Calculated properties

compound & symmetry & system & functional & result \\
\hline
LiMg$_2$Pt & Fm$\bar{3}$m, no. 225 & (110) facet, 11.3 Å film & r2SCAN & density of states N(E) averaged over approximately E$_F$ ± 0.2 eV 0.376 states/eV per atom \\
HfSiC$_2$ & P3m1, no. 156 & (11$\bar{2}$0) facet, 6.7 Å film & SevenNet-0 (machine-learned potential) & surface energy σ 2.04 J/m² \\